DFT results

We ran r²SCAN on Sr3AlSi3 (strontium aluminum silicide) (space group C2/m) and found that its modulus of elasticity in shear is 31.9 GPa, its elastic modulus (E) is 77.1 GPa, its Poisson's ratio ν is 0.21, its crystallographic density D_x is 3.38 g/cc, its bulk modulus −V(∂P/∂V) is 43.1 GPa and its Ranganathan–Ostoja-Starzewski anisotropy index is 0.37.
We ran r²SCAN on MgHf3Ru4 intermetallic (space group P4/mmm) and found that its modulus of elasticity in shear is 93.5 GPa, its elastic modulus (E) is 239 GPa, its Poisson's ratio ν is 0.28, its crystallographic density D_x is 12.2 g/cc, its bulk modulus −V(∂P/∂V) is 178 GPa and its Ranganathan–Ostoja-Starzewski anisotropy index is 0.28.
We ran r²SCAN on ScTi2Pd9 (space group P4/mmm) and found that its modulus of elasticity in shear is 88.2 GPa, its elastic modulus (E) is 228 GPa, its Poisson's ratio ν is 0.29, its crystallographic density D_x is 10.1 g/cc, its bulk modulus −V(∂P/∂V) is 184 GPa and its Ranganathan–Ostoja-Starzewski anisotropy index is 0.39.
We ran r²SCAN on AsSc2Si (space group Cmcm) and found that its modulus of elasticity in shear is 62.0 GPa, its elastic modulus (E) is 153 GPa, its Poisson's ratio ν is 0.23, its crystallographic density D_x is 4.12 g/cc, its bulk modulus −V(∂P/∂V) is 94.4 GPa and its Ranganathan–Ostoja-Starzewski anisotropy index is 0.60.